Simulation summary

1. atomic F adsorbed on Ir(211) precovered with 16.4 Si per nm², 1.09 nm² cell: rev-vdW-DF2 (remark: the surface itself rearranges; the layer is metastable) q_Bader(ads) -0.86 e, change in surface work function after adsorption 0.18 eV, highest unscaled harmonic adsorbate frequency ω_max 623 1/cm
2. aqueous GeF3-OGe(OH)3 + F⁻ reaction (Ge–O cleavage, GeO2 cluster model), associative attack at 1 molar etchant, with 3 more water molecules included explicitly: PBE0-D3(BJ)/SMD//B3LYP-D4 (remark: this method missed its lab check; no saddle was found, so a constrained structure stands in for it; in ωB97M-V/SMD it lies below a neighboring minimum, so is no barrier from that side) free energy of the Ge–F bond-forming transition state TS1 relative to the isolated reactants at 25 °C 9.7 kJ/mol
3. monoclinic HfO2 (space group #14), Cu in an interstitial position (Cu(i)), spin-polarized, total moment 0 μB at charge state +1 and 1 μB at charge state 0: DFT-HSE06 (remark: one charge is never the lowest (negative U); such energies were too low in their lab check) vertical defect-to-conduction-band transition energy, initial charge 0 1.96 eV
4. 4H-SiC(0001) slab with one H atom bonded to each top-layer Si atom, N atom (in N2, which has no bond to the surface; bonded to N; accepting an H bond from O; one of 2 alike) of reacted N2O (split into N2 (with no bond to the surface) and OH (with H from the slab, on Si)), surface concentration Γ = 1.02 nm⁻²: PBEsol ΔSCF on r2SCAN+rVV10 geometries (remark: not checked against measurements; other products may be lower; less sure, as electrons probably drifted into a level that the hole pulls down; a charge-transfer final state, so the main line may lie higher) N 1s binding energy shift relative to N bonded to N in gas-phase N2O -1.19 eV
5. SiICH3(ads) → SiCH3(ads) + I(ads) on the Mo(110) surface: harmonic transition-state theory on RPBE//rev-vdW-DF2 (remark: no saddle, as the path falls straight to the products; a reactant or product has no intact minimum) base-10 logarithm of the per-site reverse rate constant in s⁻¹ at 300 °C and unit coverages -0.9
6. monoclinic ZrO2, N in an interstitial position (N(i)), charge 0, spin 1/2, about C1 symmetry, nucleus: Zr with 7 O at 2.08 to 2.32 Å and 1 N at 2.22 Å, 2.22 Å from the atom with the most spin: DD-PBE0 on HSE06 geometries (remark: this charge is never the stable one) e²qQ/h (⁹¹Zr) 28.8 MHz, Voronoi spin population of the atom -0.009 electrons
7. substitutional F on the O site in amorphous In-Zn-O (In:Zn = 1:1), on a fourfold-coordinated O site with Zn (1.92, 1.96, 2.04 Å) and In (2.21 Å) neighbors in the pristine host: HISS (remark: a learned potential made the glass; not checked against measurements; one site in one model; includes a lasting rearrangement of the glass) V_O filling energy per ½F2 (charge 0 vacant, +1 occupied, εF at the CBM, negative if energy is released) -5.16 eV, V_O filling energy per ½F2 (charge +2 vacant, +1 occupied, εF at the CBM, negative if energy is released) -4.74 eV
8. ZrO2:Gd (Pca2₁, 6.25% cation-site substitution, 1.56% of O sites vacant for charge balance), (111) epitaxial film, +1% biaxial strain, alloy modeled by one Zr30Gd2O63 SQS: DFT-r2SCAN (remark: not checked against measurements) lattice parameter a 5.312 Å, cell parameter b 5.118 Å, unit-cell parameter c 5.163 Å
9. the gas-phase abstraction ZrF4 + CH3 → ZrF3 + CH3F: PBE0-D3(BJ)//ωB97X-D3(BJ) (remark: the same calculation in ωB97M-V missed its lab check on transition metals' reaction enthalpies) molar reaction enthalpy ΔrH at T = 298 K 181.8 kJ/mol
10. anatase TiO2 with 1 Ga for Ti and 1 interstitial H in 16 formula units, lowest arrangement found, stress-free, space group P1, the ideal anatase cell's axes a ≤ b, single domain at 0 K and fixed strain: r2SCAN+rVV10 with PBEsol's Born charges and ε∞ (remark: this method missed its lab check) dielectric constant along b between fields of ±1 MV/cm 53.9, b-axis induced polarization at E = 1 MV/cm (stiffer bias polarity) 4.66 μC/cm², charged energy density for a b-axis field of 1 MV/cm with the dielectrically stiffer polarity 2.32 J/cm³, P(1 MV/cm) − P(0) along the softer sense of b 4.71 μC/cm², volumetric capacitive energy density at 1 MV cm⁻¹ along b, for the field sign giving the larger induced polarization 2.35 J/cm³
11. amorphous ternary oxide containing indium and gallium in a mole ratio of 1 to 1, O atom (bonded to 3 In at 2.03 to 2.14 Å), non-defective cell, melt-quench realization 3: LAK on r2SCAN geometries (remark: such values missed their lab check; a learned potential made the glass) ¹⁷O QCC (C_Q) 3.93 MHz
12. adsorbate-free Co(0001), Al atom (in C4H10Al; bonded to 2 C, and to 3 Co of the surface) of reacted AlEt3 (split into C4H10Al (on Co) and C2H5 (on Co)), surface concentration Γ = 1.19 nm⁻²: RPBE ΔSCF on r2SCAN+rVV10 geometries (remark: not checked against measurements; other products may be lower) core-level Al 2p3/2 binding-energy shift (relative to Al bonded to 3 C in gaseous AlEt3, after adding the adsorbate-free surface's work function) -1.86 eV
13. aqueous-phase Ti–O bond scission by HF + H3O⁺ in the TiO2 model cluster Ti(OH)2F-OTi(OH)3, 1 M pre-complexed etchant, +3 explicit H2O, new metal-ligand bond forms first: ωB97M-V/SMD//B3LYP-D4 (remark: this method missed its lab check; the vibrations don't confirm a saddle; includes the metal's uptake of water; the metal may hold too few waters; forms with a further bridge, which can be much lower, were left out) free energy of TS1 with respect to the isolated reactants at 25 °C (Ti–F formation with 2 H transfers) 27.3 kJ/mol
14. single Ru adatom at an A step (square microfacet) of Ru(0001) whose edge carries Ta in every third site: transition-state theory on r2SCAN+rVV10 with PBEsol's prefactor (remark: this method missed its lab check on barriers; the slab's magnetism may be an artefact; the added element's arrangement is assumed) k_edge per path for hopping along the step foot (T = 25 °C) 2.5e-05 s⁻¹, k_edge per path for hopping along the step foot (T = 100 °C) 0.078 s⁻¹, k_edge per path for hopping along the step foot (T = 250 °C) 750 s⁻¹, k_edge per path for hopping along the step foot (T = 400 °C) 120000 s⁻¹
15. rock salt-type AlN:B (4.17% of cations), zero external stress, random alloy modelled by one Al46B2N48 SQS: DFT-r2SCAN (remark: not checked against measurements) lattice parameter a 4.043 Å
16. regular Si-N bond near the interface of nitrided SiO2 on 4H-SiC(11-20), 0.8 Å into the 4H-SiC from interface 1, total charge 0, reaction: among the atoms of Si-N + H2O, a step that breaks Si-O and O-H and forms Si-O, Si-O and N-H: DFT-r2SCAN (remark: one path at one site in one model; a more direct path may be much lower; not checked against measurements) ΔE‡ (forward) 1.87 eV, reverse reaction barrier 1.28 eV
17. the aqueous cleavage of the Si-N bond of Si(NHSiH3)3-NH2 (a cluster model of silicon nitride) by HF with H3O⁺, 3 further explicit waters, etchant at 1 mol/L, its parts already together, associative path: B3LYP-D4/C-PCM (remark: this method missed its lab check; ωB97M-V's Si-N barriers are far below those from measured etch rates) ΔG(lower → upper point) at T = 25 °C using the barrier-determining pair from ωB97M-V 32.0 kJ/mol
18. single Cu adatom on Ta(110) with Al in a quarter of its top layer: DFT-PBEsol (remark: not checked against measurements; the added element's arrangement is assumed) adatom migration barrier for hopping in the most favourable direction 0.508 eV
19. rhombohedral YIr3 (space group #166), relaxed using the r2SCAN functional: PBEsol + Boltzmann transport with a constant mean free path (remark: not checked against measurements) three-axis average of the transverse orbital MR at a field-mean free path product of 100 T nm 3.4 %, three-axis average of the transverse orbital MR at a field-mean free path product of 1000 T nm 70 %, orbital magnetoresistance with field parallel to current (average of three axes, B times mean free path = 100 T nm) 1.7 %, orbital magnetoresistance with field parallel to current (average of three axes, B times mean free path = 1000 T nm) 26 %
20. monoclinic InGaZnO4 (space group #10), defect pair of a Ga antisite on the Zn site and a Zn antisite on the Ga site (GaZn–ZnGa), Ga and Zn ordered in rows, charge +1, spin 1/2, about C1 symmetry, nucleus: Ga with 4 O at 1.86 to 1.90 Å, part of the defect, 4.17 Å from the atom with the most spin: DD-PBE0 on HSE06 geometries (remark: the isotropic part lacks core polarization) isotropic hf interaction constant a of ⁶⁹Ga -2.46 MHz, ⁶⁹Ga anisotropic hyperfine parameter b (A∥ = a + 2b) 0.21 MHz
21. NH-for-Se substitution in a suspended 2H-WSe2 monolayer: rev-vdW-DF2 favored charge state with the Fermi energy at the gap centre 0.00 e
22. wz-GaN:Zn,Ti with 16.7% Zn and 16.7% Ti as percentages of all cation sites, (0001) film, equibiaxial strain -2%, one SQS realization (Ga32Zn8Ti8N48), single polarization domain: r2SCAN+rVV10 (remark: this method missed its lab check) substrate-clamped piezoelectric constant d33,f in the out-of-plane direction 1.61 pm/V
23. InMe3 adsorbed on Si(111), with one Cl on each top Si atom, adsorbed as the whole molecule, 0.87 per square nanometre: RPBE-D3//r2SCAN+rVV10 (remark: not checked against measurements; at best metastable, as a reacted form is lower in r2SCAN+rVV10) adsorption energy E_ads (negative = exothermic) -0.41 eV
24. monoclinic AuAl (space group #11), off-stoichiometric, +0.2 at.% Au, cell angle beta = 92 deg: PBEsol + dilute-defect thermodynamics (remark: the same calculation in r2SCAN missed its lab check on diffusion in compounds) effective activation energy at 300 °C of diffusion by the Al vacancy, formation plus migration (across (001)) 1.38 eV, effective activation energy at 300 °C of diffusion by the Au interstitial, formation plus migration (across (001)) 2.19 eV
25. gaseous AlHI2, name: hydridodiiodoaluminium: ωB97M-V without VV10//ωB97X-D3(BJ) dipole moment 0.62 D
26. amorphous Si3N4 film surface with NH2 and NH site densities of 4.3 and 4.3 nm⁻², respectively, dichlorobis(cyclopentadienyl)hafnium adsorbed on a full inhibitor layer of acetylacetone (enol) (bound by Hacac + NH2* → C5H7O2* + NH3; 3.4 per nm²), 1.16 nm² supercell, gas pressure 10 Pa: transition-state theory on optB88-vdW//r2SCAN+rVV10 (remark: not checked against measurements; one patch of a glass that a learned potential made; the slab has a lower form; with estimated vibrations) log10 of the equilibrium fractional coverage by the intact molecule at 250 °C, ignoring reactions -5.5
27. polar orthorhombic HfO2 (space group 29) with a cation-site Sn fraction of 3.12%, zero external stress, random alloy modelled by one Hf31SnO64 SQS: DFT-PBEsol (remark: not checked against measurements) calculated Eg (counting any defect levels) 3.78 eV
28. vitreous Si2N2O, reaction Si-O + HF → Si-F + H-O of one molecule with one Si-O bond, for one 1.62 Å Si–O bond selected for low transition-state energy, attacked Si coordinated by 2 O and 2 N, leaving O by 2 Si, Si–O–Si angle 94°: PBE0-D3(BJ) on r2SCAN+rVV10 geometries (remark: a learned potential made the glass) calculated E_LUMO − E_HOMO at Γ for the starting cell without the molecule 5.38 eV
29. α-Ge, substitutional Ti (TiGe), total magnetization (μB): 1 for q = -1, 2 for q = -2, metastable minimum for q = -1: HSE06 + one-dimensional multiphonon theory (remark: it has rearranged away from the named sites; a lower state was found; one charge would lose its carrier to a band; this level is far from its measurements; such values missed their lab check badly, and real capture can be far faster) direct multiphonon electron capture cross-section at room temperature, charge state -1 1.1e-17 cm², direct multiphonon electron capture cross-section at 150 K, charge state -1 1.3e-18 cm², direct multiphonon electron capture cross-section at 450 K, charge state -1 2e-17 cm², electron capture coefficient Cn at room temperature by direct multiphonon capture, initial charge state -1 2.7e-10 cm³/s, local Arrhenius activation energy of the electron-capture cross-section σn at about 300 K, trap charge -1 before capture 0.05 eV
30. wurtzite ZnO, defect pair of a Cu-on-Zn substitution and interstitial Zn (Cu(Zn)–Zn(i)), charge +1, atom: Zn with 4 O at 1.90 to 2.24 Å, 1 Cu at 2.27 Å and 2 Zn at 2.65 Å, part of the defect: r2SCAN ΔSCF (remark: such values missed their lab check, which had only other elements) ΔEB(Zn 2p) relative to the perfect crystal 1.15 eV, initial-state Zn 2p binding-energy shift with respect to the pristine crystal 1.58 eV, final-state contribution to the Zn 2p core-level shift relative to the perfect crystal -0.43 eV
31. monoclinic Nb12O29 (space group #12): rev-vdW-DF2 (remark: not checked against measurements; has imaginary modes; open d shells are described poorly without a U) harmonic-phonon reaction enthalpy for formation from solid Nb and O2 gas (298 K, 1 bar) -2.773 eV per atom
32. amorphous hydrogenated silicon carbide (a-SiC:H) containing 42 at.% hydrogen (Si40C44H60 model), reaction Si-C + H2 → Si-H + H-C of one molecule with one Si-C bond, at one 1.88 Å bond picked as typical, with the attacked Si bonded to 4 C, and the leaving C to 2 H and 2 Si at angles of 107°, 108° and 111° to the bond, in the product: r2SCAN+rVV10 (remark: the glass is a bond-switching model) distance between the attacked Si and the leaving C 3.10 Å, interatomic distance from the attacked Si center to the attacking H of the reacting molecule 1.47 Å, r(attacking H···transferred H) 2.14 Å, distance of the transferred hydrogen atom from the leaving carbon atom 1.08 Å